First-principles data

Task: estimate the HSE06 result for ZrHf$_2$S (Cmcm).
Answer: density of states within about 0.4 eV of the Fermi level 0.422 states/eV per atom, shear modulus (Hill average) 66.98 GPa, Young's modulus (Hill average) 171.8 GPa, Poisson's ratio (Hill average) 0.282, longitudinal speed of sound in a polycrystal 4.588 km/s and transverse speed of sound in a polycrystal 2.526 km/s

Task: estimate the vdW-DF2 result for the (010) surface of Rb2CdSbH (P21/m) (7.1 Å film).
Answer: ionization energy 3.2 eV

Task: estimate the PBEsol result for the V$_{Co}^{0}$ defect in Mn$_3$Co$_8$Si$_5$ (Pm-3m) (simulation box of 32 atoms).
Answer: density of states within about 0.4 eV of the Fermi level 0.377 states/eV per atom, spin polarisation near the Fermi level 44.87 %, net spin moment of the cell 31 μB and largest spin moment on one atom 3.065 μB

Q: What does LDA give for a nanosheet of ScOBr (Pmmn) (1 ML)?
A: The computed smallest direct gap is 3.253 eV.

Q: What does PBEsol give for Rh$_3$InGaS$_2$ (R-3m)?
A: The energy of formation is -0.5 eV/atom.

Q: What does r2SCAN give for the Sc$_3$RhNi$_2$Sn$_3$ (10-10) surface (P-62m) (12.6 Å thick)?
A: The density of states within about 0.2 eV of the Fermi level is 0.563 states/eV per atom.

Q: What does PBEsol+D3(BJ) give for the Ca$_{Ba}^{0}$ defect (site 1 of 2) in ordered Ba$_{0.75}$Ca$_{0.25}$F$_2$ (I4/mmm) (supercell size: 24 atoms, reference: pure elements) (remark: doubtful: it includes the strain energy of another functional's geometry)?
A: The defect formation energy is 0.5 eV.

Task: estimate the r²SCAN+SOC result for the V$_{Cu}^{0}$ defect in Pt$_2$CuZn (R-3m) (simulation box of 36 atoms).
Answer: density of states within about 0.4 eV of the Fermi level 0.469 states/eV per atom

Q: What does PBEsol give for the N$_{O}$ defect (next to 3 Ge) in TiGeO$_4$ (Pmmm) (x_N = 3.12%)?
A: The net spin moment of the cell is 1 μB and the largest spin moment on one atom is 0.670 μB.

Task: estimate the LDA result for V$_2$MoAl (Ama2).
Answer: density of states within about 0.4 eV of the Fermi level 1.167 states/eV per atom

Q: What does SG4 give for the V$_6$Ga$_2$C (1 0 1) surface (I4/mmm) (4.4 Å thick)?
A: The work function is 4.1 eV.

Q: What does LDA give for a thin (110)-oriented layer of CoPt$_5$ (~8 Å thick ({100} of the parent cubic lattice), outermost Co replaced by Ni)?
A: The net moment is 0.3 μB/atom.